BEEF-vdW run on tetragonal YNi₄As₂ (P4₂/mnm), neutral Ni-on-As antisite (NiAs), supercell size: 28 atoms finished: density of states within about 0.4 eV of the Fermi energy = 0.846 states/eV per atom
TM run on orthorhombic YAuSi (Cmc2₁) finished: density of states within about 0.4 eV of the Fermi energy = 0.438 states/eV per atom
PET-MAD-S 1.6 (machine-learned potential) run on tetragonal Sr₂Au₂Sb (P4/mbm) finished: bulk modulus B0 = 46 GPa
MACE-MPA-0 (machine-learned potential) run on Ni3Sn (P63/mmc), Ta substituting for Ni, 1 in 18 finished: substitutional energy = 0.27 eV
WC run on tetragonal TaMn₂Ge (P4/mmm), substitutional Ga on the Ge site (GaGe), 25% Ga doping finished: density of states within about 0.4 eV of the Fermi energy = 0.786 states/eV per atom, degree of spin polarisation around EF = -53.74 %, M_tot per cell = 4.693 Bohr magnetons, maximum atom-resolved spin moment = 0.680 Bohr magnetons
DFT (r2SCAN) run on Zr6ZnSb2 (P31m), neutral Zr vacancy (11-fold site), 27-atom cell, from the pure elements finished: ΔEf = 3.19 eV
HISS run on RhNi3Si2 (Pmc21), (010) surface, 13.8 Å film finished: calculated Eg = 0.00 eV
DFT-PBEsol run on monoclinic Zr₃Pd₂Zn₇ (C2/m), neutral Zr monovacancy (VZr) (20-fold site), 36-atom cell, μi = μi(pure element) finished: ΔEf = 3.83 eV
DFT (r2SCAN) run on B8N3P4As (Pmm2), neutral B vacancy (site 2 of 6), 64-atom cell finished: maximum displacement of a host atom from its unrelaxed position = 0.275 angstrom
DFT (r2SCAN) run on α-tungsten diphosphide, substitutional Ir on the W site (IrW), 1 in every 12 substituted finished: substitutional energy = 0.73 eV
HSE12s run on La₆Ag₅Al, thin (010)-oriented layer, ~8 Å slab cut parallel to {110} of the cubic parent structure, with Mg occupying the outermost Ag sites finished: calculated Eg = 0.00 eV
PET-OMat-S (machine-learned potential) run on monoclinic LiBa₂AlS₄ (P2₁/m) finished: Voigt–Reuss–Hill shear modulus = 20.33 GPa, Young's modulus (Voigt–Reuss–Hill average) = 52.55 GPa, Poisson's ratio (Hill) = 0.292, aggregate compressional wave velocity VP = 4.404 km/s, shear sound speed (polycrystalline) = 2.385 km/s, Debye temperature (elastic) = 269.7 K
r2SCAN+rVV10 run on cubic rubidium hexaiodopalladate(IV) finished: calculated electronic gap between occupied and empty levels = 0.018 eV
vdW-DF2 run on monoclinic MnFe₄CoNi₂ (P2/m), neutral Co-on-Fe antisite (CoFe) (next to 4 Fe, 4 Mn and 4 Ni), 32-atom cell, μi = μi(pure element) (remark: doubtful: it includes the strain energy of another functional's geometry) finished: ΔEf = 0.01 eV
DFT-PBEsol run on monoclinic Tl₈Ga (C2/m) finished: atomic volume = 27.5 Å^3/atom
DFT-PBEsol run on orthorhombic Ti₅VIr₆ (Immm) finished: E_form = -0.83 eV atom⁻¹
DFT-PBEsol run on tetragonal PtCu₂Al (I4̄m2) finished: Debye temperature (elastic) = 324.6 K
DFT-PBEsol run on tetragonal Sr₄Mg₅La (P4/mmm) finished: atomic volume = 34.0 Å^3/atom
r2SCAN+rVV10 run on α-Ga₄GeO₈, substitutional Hg on the Ga site (HgGa) (6-fold site), 1 in every 8 substituted finished: M_tot per cell = 1 Bohr magnetons, maximum atom-resolved spin moment = 0.266 Bohr magnetons
hybrid DFT (HSE06) run on K2HgCl4 (C2/m), (010) surface, 4.2 Å film finished: calculated Eg (direct) = 4.821 eV
PET-MAD-S 1.6 (machine-learned potential) run on Zr3Pt3ZnGa2 (Amm2) finished: E_form = -1.03 eV atom⁻¹
DFT-PBEsol run on monoclinic Ag₄Al₅ (C2/m), neutral Al monovacancy (VAl) (next to 6 Ag and 6 Al), 27-atom host supercell, Ag-rich regime finished: ΔEf = 0.49 eV
PET-OMat-S (machine-learned potential) run on triclinic Ti₄Ir₂Ru (P1̄) finished: Voigt–Reuss–Hill shear modulus = 82.22 GPa, Young's modulus (Voigt–Reuss–Hill average) = 216.2 GPa, highest Γ-point phonon frequency of the simulation cell = 290.8 cm-1, energy relative to the composition-weighted average of Ti₄Ir₃ and Ti₄Ru₃ in their R3̄ forms = -27.28 meV atom⁻¹, Poisson's ratio (Hill) = 0.315, aggregate compressional wave velocity VP = 5.336 km/s
DFT (r2SCAN) run on Ag2ClBr (Fmm2), (010) surface, 17.7 Å film finished: calculated Eg = 1.97 eV